First-principles data

(001) surface of tetragonal (P42/nmc) ZrO2, indexed on the primitive cell, bare, lowest termination found; r2SCAN+rVV10 (remark: not checked against measurements); surface energy: 1.65 J/m²